## tetragonal BaCaVO$_4$ [I4mm]
PBE results
calculated VBM–CBM gap: 0.00 eV